Simulation summary

| crystal | theory | remark | relative energy of the hcp site with respect to the fcc site [eV] |
|---|---|---|---|
| isolated Mo adatom on one Co layer pseudomorphic with Ru(0001) | PBEsol | the added element's arrangement is assumed | -0.428 |